Crystal & Case & Theory & Bond length from In to the ligand's carboxyl O [Å] & Bond length from In to the ligand's amine N [Å] & Bond length from In to water [Å] \\
\hline
aqueous [In(C2H4NO2)2(H2O)2]⁺ & octahedral, singlet, ligand bound by 2 amine N and 2 carboxyl O; ligand, in any protonation state: glycinate & B3LYP-D4/C-PCM with no outer waters & 2.177 & 2.238 & 2.265 \\